H2O adsorbed on Ru(10-15) precovered with 1.2 chd per nm², 1.69 nm² cell, chd: 1,3-cyclohexadiene by rev-vdW-DF2 (remark: this method missed its lab check on clean surfaces; the clean surface's cell may differ in width) -> change in adsorption energy from the clean surface (positive if weaker) 0.18 eV
SiHI2 adsorbed on a Ni/Si-terminated NiSi(111) slab already carrying 1.9 dmap per nm², 1.54 nm² cell, dmap: 1-dimethylamino-2-propoxide by rev-vdW-DF2 (remark: this method missed its lab check on clean surfaces; an adsorbed state may be short-lived; the layer has a lower arrangement that the search missed; the clean surface's cell may differ in width) -> change in adsorption energy from the clean surface (positive if weaker) 0.04 eV
NH2NH adsorbed on the (111) face of rhodium after preadsorption of 1.9 C5H4CH3 groups per nm², surface cell area 1.57 nm² by rev-vdW-DF2 (remark: this method missed its lab check on clean surfaces; the clean surface's cell may differ in width) -> change in adsorption energy from the clean surface (positive if weaker) 0.38 eV
MoH2(EtCp)2 adsorbed on Mo(110) precovered with 9.1 H per nm², surface cell area 1.75 nm² by rev-vdW-DF2 (remark: this method missed its lab check on clean surfaces; an adsorbate's ring lies on the surface, and has nearly left its metal; it may split as it lands) -> change in adsorption energy from the clean surface (positive if weaker) 0.38 eV